Simulation summary

Crystal & Symmetry & Theory & Fröhlich coupling constant α of the more strongly coupled carrier (r2SCAN phonons) \\
\hline
monoclinic CaO3Se & P21/c, no. 14 & r2SCAN's bands and phonons, by Fröhlich's formula & 6.3 \\